Computed values

stannite Cu2ZnGeSe4, Ga(Zn), 1 out of 4 | LDA (remark: doubtful: it includes the strain energy of another functional's geometry) | substitution energy: 0.49 eV
Ca2MgPd3As4 [P-4m2, #115], Pt(Pd) (4-fold site), 1 out of 12 | TM (remark: doubtful: it includes the strain energy of another functional's geometry) | substitution energy: 0.11 eV
9R-BaRuO3 [R-3m, #166], Na(Ba) (site 2 of 2), 1 out of 6 | HSE06 (remark: doubtful: the cell isn't fully relaxed) | substitution energy: 3.75 eV
Hf4SSe6Te [P3m1, #156], O(Se) (site 6 of 6), 1 out of 24 | rVV10 | substitution energy: -2.72 eV
Mg2Zn2SeTe3 [Pm, #6], Bi(Se), 1 out of 4 | HSE06 (remark: doubtful: it includes the strain energy of another functional's geometry) | substitution energy: 2.69 eV
Sr3CaIrO6 [R-3c, #167], P(O), 1 out of 24 | r²SCAN | substitution energy: 5.01 eV
KBO2 [R-3c, #167], Si(B), 1 out of 12 | HSE06 | substitution energy: 3.15 eV
Ta2O5 [Cmmm, #65], Ru(Ta), 1 out of 8 | r²SCAN+rVV10 | substitution energy: 8.05 eV
CaZnIn [P31m, #157], Ga(Zn), 1 out of 9 | r²SCAN | substitution energy: -0.34 eV
Mg4Au3Cu [R-3m, #166], Pd(Au) (14-fold site), 1 out of 12 | r²SCAN+SOC (remark: doubtful: it includes the strain energy of another functional's geometry) | substitution energy: -0.22 eV
IrGe4 [P3_121, #152], Ru(Ir), 1 out of 6 | HSE06 | substitution energy: 0.38 eV
RuRhNi2Al4 [P4/mmm, #123], Cu(Ru), 1 out of 4 | MACE-MPA-0 (machine-learned potential) | substitution energy: 1.10 eV
Mg4Rh7As6 [Im-3m, #229], Mn(Mg), 1 out of 8 | r²SCAN | substitution energy: 0.71 eV
Nb3Cu2 [I4/mmm], W substituting for Nb (next to 2 Cu and 12 Nb), 1 in 15 | PBEsol | substitution energy: -0.09 eV
Ag2CuSiS4 [I-4, #82], Al(Si), 1 out of 4 | BEEF-vdW | substitution energy: -0.26 eV
infinite-layer SrCuO2, Ce(Sr), 1 out of 8 | PBEsol (remark: doubtful) | substitution energy: -3.27 eV
YRhBC [P4/nmm], N substituting for C, 1 in 8 | SevenNet-0 (machine-learned potential) | substitution energy: -2.10 eV
ordered Hf0.25Zr0.75C [R-3m, #166], P(C) (next to 6 Zr), 1 out of 16 | r²SCAN | substitution energy: 0.17 eV
CuAu-ordered CuInS2, As(S), 1 out of 16 | PBEsol | substitution energy: 1.38 eV
Na3AlAs2 [Ibam], Sn substituting for As, 1 in 16 | r²SCAN+rVV10 (remark: doubtful: it includes the strain energy of another functional's geometry) | substitution energy: 2.15 eV
WCrCo2 [P4/mmm], Hf substituting for W, 1 in 8 | r²SCAN-L (remark: doubtful: it includes the strain energy of another functional's geometry) | substitution energy: -0.14 eV
TiIrGe [P-62c, #190], Sb(Ge), 1 out of 12 | SCAN+rVV10 (remark: doubtful: it includes the strain energy of another functional's geometry) | substitution energy: 0.82 eV
CaCdC2O6 [R-3, #148], Lu(Ca), 1 out of 4 | r²SCAN | substitution energy: 1.19 eV
diamond cubic tin, substitutional Re, 1 in every 32 substituted | SCAN (remark: doubtful: it includes the strain energy of another functional's geometry) | substitution energy: 3.64 eV